First-principles data

r2SCAN on r2SCAN+rVV10 geometries gives a Si atom (in C6H18Cl2GeSbSi2; bonded to 3 C and Sb; one of 2 alike) of the adsorbed product of the step O-GeCl3* + Sb(SiMe3)3 → O-GeCl2(Sb(SiMe3)2)* + SiMe3Cl (earlier: GeCl4 binds at O-H and loses Cl as HCl) on α-cristobalite SiO₂(101) surface with 4.9 single silanol groups per nm² (adsorption density 0.61 nm⁻²) (remark: the product may have lower forms) a Bader atomic charge q(Si) in the electronic ground state of 2.27 e. r2SCAN on HSE06 geometries predicts that a pair made of Mn incorporated on the Ga sublattice and F incorporated on the N sublattice (MnGa–FN) in wurtzite gallium(III) nitride (P6₃mc) (charge +2, spin 2, about Cs symmetry, nucleus: Ga with 4 N at 1.94 to 1.97 Å, 3.3 Å from the atom with the most spin) has a ⁶⁹Ga quadrupole coupling constant of 6.45 MHz and a ∫(ρ↑ − ρ↓) dV over the atom's Voronoi cell of 0.011 electrons. HSE06 gives a pair made of Sr incorporated on the Zr sublattice and Nb incorporated on the Zr sublattice (SrZr–NbZr) in monoclinic zirconium dioxide (charge 0, spin 1/2, about C1 symmetry, nucleus: Sr with 7 O at 2.34 to 2.47 Å, part of the defect, 2.38 Å from the atom with the most spin) (remark: this charge is never the stable one; the sign means little, as η is near 1) a C_Q(⁸⁷Sr) of -64.1 MHz and a η_EFG of 0.94. TASK on r2SCAN geometries predicts that F-43m CdTe containing 4.5×10²⁰ cm⁻³ of P_Te defects (3.12% of Te sites) (neutral dopants in a periodic supercell, lattice constants fixed at the undoped r2SCAN+rVV10 values, without SOC) (remark: not checked against measurements) has an E_V − E_F (undoped host with the same number of holes in jellium) of 0.127 eV. rev-vdW-DF2 gives the elementary step cyclo[CH₂CH₂CH₂CHCHCH]* → 1,3-CHD* + H* over Rh(100) (chd: 1,3-cyclohexadiene) a C-H bond length in the transition state (breaking bond) of 1.43 Å, a modulus of the imaginary harmonic frequency of the transition structure on a rigid slab of 653 1/cm, a net Bader charge of the adsorbate at the transition state of -0.08 e and a zero-point energy contribution to the forward activation barrier of -0.14 eV. HISS predicts that an interstitial H atom (Hᵢ) in zinc blende ZnS (F4̄3m) (spin magnetic moments of 0 and 1 μB in charge states +1 and 0, respectively) (remark: a lower electronic state was found; one charge is never the lowest (negative U); one vibration describes it poorly; such values missed their lab check) has a S (q = +1, from the q = 0 geometry) of 130, an effective harmonic phonon energy of the q = +1 potential energy curve in the +1/0 configuration coordinate diagram of 28 meV and an effective harmonic phonon energy of the q = 0 potential energy curve in the +1/0 configuration coordinate diagram of 28 meV. HSE06 ΔSCF on r2SCAN geometries gives Hg on Ti's site in rutile TiO2 (P42/mnm) (charge -2, atom: O with 2 Ti at 1.86 to 1.87 Å and 1 Hg at 2.14 Å, 2.1 Å from the defect) (remark: such values missed their lab check) an O 1s binding energy shift with respect to the pristine bulk of 0.04 eV. BEEF-vdW on rev-vdW-DF2 geometries predicts that an ordered monolayer of the silanetriol C12H25F3O3Si (O-H* + R-Si(OH)3 → O-Si(OH)2R* + H2O, R = 12,12,12-trifluorododecyl) on β-phase Si₃N₄(0001) (areal densities: OH 6.0 nm⁻², NH 6.0 nm⁻²) (molecules packed at 2 per nm², 1 to a cell) (remark: this kind of calculation missed its lab check; such changes were mostly too negative; the silanes aren't cross-linked) has a work function change upon coating (vacuum level shift, no band bending) of -0.27 eV. PBE0-D4//rev-vdW-DF2 gives solid FeMn(acac)3(hfac)2 (molecular solid, space group P1̄, 2 f.u. per primitive cell, ordered approximation to the disordered crystal) (remark: the same calculation in rev-vdW-DF2 missed its lab check on differences between like compounds) a sublimation energy excluding zero-point and thermal contributions of 151.2 kJ/mol, an approximate solid-to-gas enthalpy change at 298 K (static energy change − 2RT) of 146.3 kJ/mol and a D4 dispersion contribution to the static sublimation energy of 163.0 kJ/mol. RPBE//rev-vdW-DF2 gives the reaction Si3H8* → SiH3SiH2* + SiH3* on Ni-terminated δ-Ni2Si(100) (axes b < a < c) precovered with 5.7 Cl per nm² (1.05 nm² cell) (remark: only an estimate, as no saddle converged) an E_TS relative to the gas-phase reactant of 0.89 eV. HSE06 predicts that a pair made of an O antisite on the N site and B incorporated on the Si sublattice (ON–BSi) in sinoite (disilicon dinitride oxide) (charge +1, spin 1/2, about C1 symmetry, nucleus: N with 3 Si at 1.70 to 1.75 Å, 2.72 Å from the atom with the most spin) has a ¹⁴N isotropic hyperfine coupling constant of 5.10 MHz, a nitrogen-14 anisotropic hyperfine parameter (A∥ − a)/2 of 2.91 MHz, an e²Qq/h (¹⁴N) of -1.98 MHz, a η_EFG of 0.10, a ∫(ρ↑ − ρ↓) dV over the atom's Voronoi cell of 0.051 electrons and a spin-up minus spin-down s occupation in the atom's PAW sphere of 0.002 electrons. HSE06 on r2SCAN geometries gives an O atom (neighbours Zn at 1.94 Å (which has 4 O), Zn at 2.00 Å (4 O), In at 2.11 Å (5 O), In at 2.44 Å (4 O); 3.03 Å from the defect) at an O vacancy with one H 3.0 Å away (charge 0; as H on metal; the missing O was bonded to 2 In and 2 Zn; the metals nearest to the vacant site are In at 1.8 Å, Zn at 2.1 Å, Zn at 2.1 Å, Zn at 2.5 Å and Zn at 3.4 Å) in amorphous In-Ga-Zn oxide (In:Ga:Zn = 2:1:3) (remark: not checked against measurements; a learned potential made the glass; the structure isn't a minimum in HSE06; this form is never the stable one in HSE06) an isotropic ¹⁷O hyperfine constant a_iso of -41.1 MHz, a smallest-magnitude principal component of the oxygen-17 hyperfine interaction of -30.0 MHz, a principal ¹⁷O HFCC (middle in magnitude) of -30.2 MHz and a principal ¹⁷O hyperfine coupling constant of largest magnitude of -63.1 MHz.